Calculated properties

Within r2SCAN, the recoil ejection of SiH from the surface of Si(111), with one H on each top Si atom (kick 50° from the outward normal at a random open azimuth to the group SiH as a whole, which has 3 Si-Si bonds to the surface and whose Si lies 1.50 Å below the highest atom, 1.15 nm² cell at 0 K) is found to have a mean length of its Si-Si bonds to the surface (before the kick) of 2.35 Å, a Si-H bond length within the group (before the kick) of 1.50 Å and a total Bader charge of the group (before the kick) of 0.05 e.